We ran M06-SX on Mg2SnZnO4 (space group P2/m) (external pressure of 16 GPa) and found that its calculated bandgap is 0.77 eV.
When Sc3HfZn4 (space group P4/mmm) is calculated with HSE03+SOC, the calculated bandgap is 0.00 eV.